Computed values

[r2SCAN+rVV10] bare Ir(111), tetrakis(dimethylamido)hafnium adsorbed, 1.02 nm² cell: shortest Hf–Ir distance between the molecule and the surface (Hf in the molecule, Ir in the surface) = 2.85 angstrom, shortest N–Ir distance between the molecule and the surface (N in the molecule, Ir in the surface) = 2.12 angstrom, max. Δd/d0 of the molecule's Hf-N bonds on adsorption = 15 %, Q_Bader(adsorbate) = 0.42 e